Calculated properties

Compound; Symmetry; System; Functional; Vacuum work function [eV]
trigonal RuIr; P3̄m1; (101̄0) surface plane, 4.7 Å thick film; r2SCAN+rVV10; 5.28